SrPd₂Sb₂ in I4/mmm, at the lattice parameters of SrPd₂Ge₂ | r2SCAN | average nearest-neighbour interatomic distance 2.703 Å | average Sb-site bond length (5 nearest neighbors) 2.555 Å
L12 Pt₃Al, under biaxial strain of +1.6% in the (001) plane, other dimensions fixed | PET-OMat-S (machine-learned potential) | strain energy Es 10.52 meV atom⁻¹ | mean in-plane stress σ∥ (positive = tensile) 6.506 GPa
HgCd₇S₆Te₂ in P3m1, (0001)-plane biaxial strain: +2% | MACE-MPA-0+D3(BJ) (machine-learned potential) | strain energy Es 5.006 meV atom⁻¹ | mean in-plane stress σ∥ (positive = tensile) 1.440 GPa
KSnAs in P6₃mc | PET-OMAD-S+D3(BJ) (machine-learned potential) | bulk modulus B0 32 GPa
gamma-InSe in R3m | PW91 | theoretical VBM–CBM gap 0.35 eV; vs expt.: band gap 1.25 eV (γ, single crystal, 298 K, PL peak energy, exfoliated multilayer flake about 20 nm thick, photoluminescence)
Cs₃TlCl₆ in Fm3̄m | PBEsol | a 11.49 Å | volumetric mass density 3.570 g/cm3 | average nearest-neighbour interatomic distance 2.939 Å
Li₂PbNAs in P4/mmm, (001)-plane biaxial strain: -1% | LDA | DOS near EF (about ±0.2 eV) 0.481 states/eV per atom | strain energy Es 1.676 meV atom⁻¹ | mean in-plane stress σ∥ (positive = tensile) -1.776 GPa
NbMo3S7Se in Pm, +3% biaxial strain in the (001) plane, other dimensions held | rev-vdW-DF2 | DOS near EF (about ±0.4 eV) 0.300 states/eV per atom | strain energy Es 24.03 meV atom⁻¹ | mean in-plane stress σ∥ (positive = tensile) 6.885 GPa